Calculated properties

## Al3V (I4/mmm), disorder due to antisite defects, D0₂₂, order parameter η = 0.75, η = 1 for full order and 0 for a random solution, moments initially aligned
DFT (PBEsol) results
electronic density of states at the Fermi energy, N(E_F): 0.48 states/(eV atom)
per-atom energy increase over the pristine crystal: 0.111 eV/atom

## C (Fd-3m), Na on C's site, charge -1, spin 1, about C2v symmetry, nucleus: C with 4 C at 1.54 to 1.56 Å, 2.56 Å from the atom with the most spin, mean of 2 alike
r2SCAN on HSE06 geometries results
N↑ − N↓ in the atom's Voronoi cell: 0.017 electrons

## bare monoclinic HfO2(-111), intact adsorbed Pt(MeCp)Me3, coverage 0.76 per nm²
r2SCAN on r2SCAN+rVV10 geometries results
change in vacuum level on adsorption (after minus before): -0.82 eV

## rutile (TiO2), Pd_Ti center, total magnetization (μB): 1 for q = +1, 0 for q = 0
hybrid DFT (HSE06) results
remark: the same atoms are lower as another defect; depends on the cell's size; the host itself traps this carrier about as well
(0/+) thermodynamic transition level above the valence band edge: 0.37 eV
(0/+) thermodynamic transition level below the conduction band edge: 3.05 eV

## rutile GeO2 (P42/mnm) with Ce on 2.08% of the Ge sites (7.5×10²⁰ cm⁻³), periodic array of neutral dopants, at the undoped r2SCAN lattice, site symmetry mmm, no spin-orbit coupling
DFT (r2SCAN) results
remark: not checked against measurements; another form is close in energy, and other methods may prefer it
change in VBM energy due to doping, with the host atom cores as reference: 0.008 eV
Bloch character retained by the valence band edge: 97 %
cerium character of the valence band edge: 0.0 %
ΔE_C on doping (host-core aligned): 0.136 eV
band-unfolding weight of the CBM state: 93 %
Ce contribution to the conduction band minimum: 0.1 %

## LaF3(0001) surface, ligand transfer F* + SOCl2 → Cl* + SOFCl, which hands Cl to a top La atom (originally bonded to 9 F), A = 1.33 nm² per surface cell
r2SCAN+rVV10 results
remark: this method missed its lab check on barriers; a lower path may exist
energy barrier from the adsorbed state: 1.64 eV
transition-state energy relative to the separated reactants: 0.88 eV
reverse barrier from the adsorbed products: 1.58 eV
overall barrier including desorption (largest rise from any state to a later one): 1.64 eV

## cobalt at the coincidence-lattice interface between the (111) face of Rh and the (0001) face of Ti, area per solute 1.00 nm², surface cell ratio 16:13, relative rotation 13.9°, residual Ti strain 1.6% / 1.6%
DFT (r2SCAN) results
remark: this method missed its lab check; an idealized interface, with no sites tried inside the Ti; a lower structure may exist; the conductor would break within itself first
change in ideal work of separation per segregant atom, Rice-Wang thermodynamic model, segregant on the Ti fracture surface (negative if embrittling): 0.17 eV
solute-induced change in work of separation, with the solute on the Ti side after fracture: 0.03 J/m2

## bixbyite In2O3, Mo_In center, charge +1, spin 1, on the In site with 6 O at a mean 2.19 Å, about C2 symmetry, nucleus: Mo with 6 O at 2.01 to 2.16 Å, part of the defect and with the most spin
r2SCAN on HSE06 geometries results
remark: not checked against measurements
⁹⁵Mo nuclear quadrupole coupling constant: 6.98 MHz

## Mo (Im-3m), brittle cleavage along a (100) sheet of P solutes occupying Mo lattice sites, phosphorus sheet concentration 2.52/nm², equivalent to 1 in every 4 primitive planar cells, neutral supercell, split at an interlayer distance of 1.58 Å
RPBE on rescaled r2SCAN geometries results
remark: the same calculation in r2SCAN missed its lab check; may be of another magnetic state
change in relaxed ideal work of fracture per P atom (energy at the new surface minus that in the bulk, negative if embrittling): -2.05 eV
relative change in relaxed work of separation with respect to the pure crystal: -13.7 %

## the reaction Pt(C2H5)F5* → Pt(C2H4)F5* + H* on Pt(111)
r2SCAN+rVV10//rev-vdW-DF2 results
remark: this method puts whole depositions too far uphill
energy of reaction with all species adsorbed separately: 0.29 eV

## HCOOH* dissociation to CHOH* and O* on the Ru(10-15) surface with 1.8 preadsorbed EtCp ligands per nm², lateral cell area: 1.69 nm²
r2SCAN+rVV10//rev-vdW-DF2 results
remark: the same calculation in rev-vdW-DF2 missed its lab check on clean surfaces' barriers; any barrier to entering the layer is left out
saddle-point energy with respect to the gaseous reactant: -0.62 eV

## wurtzite AlN(0001) thin-film capacitor with its top and bottom Al(111) electrodes shorted together, 8 cation planes thick, fcc Al strained to fit the film, abrupt single-domain model, polarized from bottom to top, with one N vacancy in the layer of cation plane 7 from the bottom, one per 58 Å², neutral cell, planes counted from the interface that the polarization points away from
r2SCAN+rVV10 results
remark: not checked against measurements; an electrode reconstructed
layer-averaged cation Bader charge (cation layer 7): 2.24 e
layer-averaged cation Bader charge (cation layer 8): 2.02 e

## sphalerite-structure AlN:(Ga,Lu) with 16.7 at.% Ga and 16.7 at.% Lu relative to all cations, zero pressure, one Al32Ga8Lu8N48 SQS
DFT (r2SCAN) results
remark: not checked against measurements
energy relative to the wurtzite-type (B4) structure: 52.5 meV per formula unit

## amorphous Ga-Zn oxide (Ga:Zn = 2:1), O atom (neighbours Ga at 1.87 Å (which has 4 O), Ga at 1.87 Å (4 O), Zn at 1.92 Å (4 O); 3.9 Å from the defect) at an O vacancy (charge 0; the missing O was bonded to 3 Ga; nearest metals Ga at 1.4 Å, Ga at 2.2 Å, Ga at 2.8 Å, Zn at 3.3 Å and Ga at 3.3 Å), 1 eV broadening, energy scale calibrated to ZnO's measured peak
r2SCAN with a full core hole results
remark: such values missed their lab check; a learned potential made the glass
oxygen K-edge XAS onset (0.25 Mb cross-section threshold): 532.64 eV
center of mass of the O K-edge XAS spectrum between 528 and 548 eV: 538.83 eV
position of the 1st of 3 absorption peaks at the O K edge: 533.7 eV
photon energy of O K-edge absorption peak 2 of 3: 537.2 eV
energy of the 3rd of 3 peaks in the O K-edge XAS spectrum: 540.5 eV

## α-cristobalite SiO2(101) with 4.9 single silanols per nm², O atom (in H2IO3Si; bonded to O and Si) of the adsorbed product of the step O-SiH2I* + O3 → O-SiHI(OOOH)* (earlier: SiH2I2 binds at O-H and loses I as HI), coverage 0.61 per nm²
r2SCAN ΔSCF on r2SCAN+rVV10 geometries results
remark: its lab check passed, but had no case like this; the product may have lower forms
BE(O 1s) relative to E_vac of the surface prior to adsorption (single-line experimental calibration): 538.95 eV
O 1s binding energy shift relative to the substrate peak: 0.98 eV
O 1s initial-state shift vs. the substrate line: 1.51 eV
core-hole screening contribution to the O 1s BE shift relative to the substrate signal: -0.53 eV

## +1.5% in-plane-strained GaN(10-10) with no spectator adsorbates, reaction NH3(g) + CH3* → NH2* + CH4(g) (exchange with a surface group; the molecule's H atom bonds to the surface group's C atom, and the rest of the molecule stays on the surface) at a surface Ga atom, H* on an N next to the site, 1.35 nm² cell
HSE06-D3(BJ)//r2SCAN+rVV10 results
remark: not checked against measurements
energy barrier measured from the adsorbed state: 1.66 eV
transition-state energy relative to the separated reactants: 0.04 eV
reverse barrier from the adsorbed products: 0.25 eV

## the reaction 22 HfSi(s) + Hf(CH3)2Cp2(g) → 11 HfSi2(s) + 12 HfC(s) + 8 H2(g)
rev-vdW-DF2 results
remark: this method missed its lab check, putting depositions too far uphill
reaction energy (electronic): -6.63 eV
reaction free energy at 200 °C with each gas at 1 bar: -12.32 eV
reaction free energy at 300 °C with each gas at 1 bar: -13.07 eV
reaction free energy at 400 °C with each gas at 1 bar: -13.88 eV

## shorted Hf0.5Zr0.5O2-based FeCAP (Pca21 phase, (111) orientation) with Pt(111) electrodes, 6 cation planes thick, ordered alloy, fcc Pt strained to fit the film, abrupt single-domain model, polarization counted from cubic fluorite, with W in place of all the outermost cations and 1 O added for each outermost cation at its top interface, polarized toward the top interface
TASK on r2SCAN+rVV10 geometries results
remark: not checked against measurements; an electrode reconstructed; the film became distorted at an interface; an electrode reconstructed in the reference capacitor
change in electron barrier height at the top interface relative to the stoichiometric interface: -0.63 eV

## hexagonal 2H-MoSe2 (P63/mmc) with Se sites 2.08% occupied by Cl (6.7×10²⁰ dopants/cm³), bulk layered crystal, periodic neutral dopants, undoped r2SCAN+rVV10 lattice, site symmetry 3m, no SOC
r2SCAN on r2SCAN+rVV10 geometries results
remark: not checked against measurements; another form is close in energy, and other methods may prefer it; the sampled k-points may miss some valleys
Fermi level referenced to the CBM in the charged, jellium-compensated undoped cell with as many conduction electrons: 0.133 eV

## gallium vacancy near the heterointerface of pseudomorphic Al0.25Ga0.75N grown on GaN(0001), 1.0 Å deep in GaN from interface 1, the Ga-polar (0001) face of GaN in contact with Al0.25Ga0.75N, 4-fold N coordinated
hybrid DFT (HSE06) results
remark: one site in one model; a metastable level; the defect moves or rebonds away from this site; this method missed its lab check
+3/+2 trap level above the GaN valence band edge: 0.93 eV
(+3/+2) charge transition level below the CBM of GaN: 2.28 eV
+3/+2 trap level above the Al0.25Ga0.75N valence band edge: 1.15 eV
(+3/+2) charge transition level below the CBM of Al0.25Ga0.75N: 2.56 eV

## C vacancy near the interface of SiO2 on the (1-100) face of 4H-SiC, distance to interface 2: 3.8 Å, within 4H-SiC, site coordination: 4 Si
hybrid DFT (HSE06) results
remark: one site in one model
total spin magnetisation in charge state +2: 0.00 Bohr magnetons
shortest Si-Si distance across the vacancy in charge state +2: 3.24 angstrom

## amorphous Ga-Zn oxide (Ga:Zn = 1:1), Zn atom (bonded to 4 O; to 5 O without the defect; 2.26 Å from the defect) at an O vacancy (charge 0; the missing O was bonded to 2 Ga and 1 Zn; nearest metals Ga at 1.5 Å, Ga at 1.6 Å, Zn at 2.3 Å, Zn at 3.3 Å and Ga at 3.6 Å)
DFT (r2SCAN) results
remark: not checked against measurements; a learned potential made the glass; with the core hole its sign may differ
initial-state zinc 1s core-electron binding energy minus its mean value in the film without defects: 0.72 eV
initial-state Zn 1s core-level binding energy shift relative to the same atom in the defect-free structure: 0.71 eV

## ordered Hf0.5Zr0.5O2 (Pc), (F_O–H_i) defect complex, on the O sublattice with 1 Hf and 2 Zr neighbours, average bond length 2.11 Å, total magnetization 0 μB for q = 0 and 1 μB for q = -1
DD-r2SCAN results
remark: one charge is never the lowest (negative U)
(-/0) thermodynamic transition level above the valence band edge: 5.54 eV
(-/0) thermodynamic transition level below the conduction band edge: 0.79 eV

## isolated Ge adatom on clean β-Mo2N(001)
rev-vdW-DF2 results
d(ad–Mo), shortest, most stable site: 2.62 angstrom
height above the topmost atom of the clean surface at the most stable adsorption site: 1.32 angstrom
atoms-in-molecules (AIM) charge at the lowest-energy site: -0.34 e
magnitude of the adatom's Hirshfeld magnetic moment (spin only) at the lowest-energy site: 0.00 Bohr magnetons